Simulation summary

compound  symmetry  case  theory  remark  result
Ti6RhNi  Pm-3  -  HSE06  without LO-TO splitting  highest zone-center phonon frequency 300 cm-1
Ba2AgSb  R3m  -  PBEsol  -  computed smallest direct gap 0.706 eV
Li2SiSSe2  Cmc21  -  PBEsol  without LO-TO splitting  highest zone-center phonon frequency 471 cm-1
CaSc2ZrO6  R3  [11-20], [0001] shear strain component = +3.6%  r²SCAN  -  mean distance to the nearest neighbour 2.077 Å; shortest distance from O to its first shell of neighbours 2.030 Å; longest distance from O to its first shell of neighbours 2.510 Å
ordered AlP0.75As0.25  I-42m  +1.2% axial strain in the [001] direction  PBEsol  without LO-TO splitting  highest zone-center phonon frequency 427 cm-1
LaHgHfAs3  P21/m  -  r²SCAN  -  density of states within about 0.4 eV of the Fermi level 0.223 states/eV per atom
LuMn2O6  P-31m  -  SevenNet-0 (machine-learned potential)  -  lowest optical phonon at the zone centre (negative if imaginary) 124.6 cm⁻¹
Na3HgF6  R3  pressure: 12 GPa  HSE12s  -  volume 11.8 Å³/atom